Computed values

PBEsol run on CuAlTe2 (copper aluminium ditelluride) (space group R3m), uniaxially strained by +4.5% along [1-100] finished: average volume per atom = 27.3 Å³/atom
PET-OMat-S (machine-learned potential) run on Zr2GaN (space group R-3m) finished: Voigt–Reuss–Hill shear modulus = 66.69 GPa, aggregate Young's modulus Y (VRH) = 171.4 GPa, single-crystal elastic constant C11 = 231.1 GPa, single-crystal elastic constant C12 = 77.84 GPa, single-crystal elastic constant C13 = 75.81 GPa, single-crystal elastic constant C33 = 277.4 GPa
r²SCAN run on Ti5Ge (space group Cmmm) finished: e-ph coupling constant = 0.404, electron mean free path at room temperature = 2.901 nm
MACE-MPA-0 (machine-learned potential) run on NbRuSi (space group P4/nmm) finished: single-crystal elastic constant C44 = 97.64 GPa, VRH Poisson's ratio = 0.297, polycrystalline P-wave velocity = 6.247 km/s, polycrystalline shear wave velocity = 3.358 km/s, elastic Debye temperature θD = 448.5 K
LDA run on Zr2CuB2 (space group Cmmm), constrained to the Ti2CuB2 lattice finished: DOS near EF (about ±0.2 eV) = 0.457 states/eV per atom
r²SCAN run on Zr3CuPd2Al3 (space group P-62m) finished: density ρ = 6.721 g cm⁻³, mean distance to the closest neighbouring atom = 2.654 Å, unit cell dimension a = 7.073 Å, length of lattice vector c = 3.599 Å, mean distance d_avg of the 9 nearest atoms from the Cu site = 2.613 Å
PBEsol run on Ca3Lu4O9 (space group R32) finished: incompressibility = 132 GPa
MS1 run on VMoC (space group P31m) finished: DOS near EF (about ±0.2 eV) = 0.549 states/eV per atom